Simulation summary

Formula; Space group; Case; Functional; Result
Sc2NbZn; P4/mmm; -; N12; lowest zone-centre optic mode frequency (negative when imaginary) 103.4 1/cm
Hf5C4N; C2/m; neutral N antisite on the C site (N_C) (site 2 of 2), 30-atom host supercell; HISS; average DOS within approximately ±0.4 eV of the Fermi level 0.133 states/eV per atom
Nb8Ru3IrCo12; R-3m; -; SevenNet-l3i5 (machine-learned potential); "second-order elastic constant C44 44.52 GPa; highest Γ-point phonon frequency of the simulation cell 311.7 1/cm; Poisson's ratio from the Hill-averaged bulk and shear moduli 0.384; vL (polycrystal) 5.447 km s⁻¹; transverse acoustic velocity vT in polycrystalline form 2.365 km s⁻¹; Debye temperature (elastic) 333.5 K"
CrMn2Ni; P4/mmm; -; MEAM (force field); mean atomic volume 12.0 Å³ per atom
Cr2ZrS4; C2/m; (0 0 1) facet, 10.8 Å thick; LDA; "average DOS within approximately ±0.2 eV of the Fermi level 0.540 states/eV per atom; spin polarisation near the Fermi level 34.48 %; maximum atom-resolved spin moment 2.923 μB"
HfNb2Ga2; P4/mbm; (100) surface, 10.5 Å film; HISS; theoretical band-gap energy 0.00 eV
YNi4Sn6; I-42m; (0 0 1) facet, 9.3 Å thick; optPBE-vdW; average DOS within approximately ±0.2 eV of the Fermi level 0.603 states/eV per atom
ferroelectric lithium metatantalate; -; As-for-Ta substitution (As_Ta), 1/8 substitution; PET-OMat-S (machine-learned potential); substitution energy 6.67 eV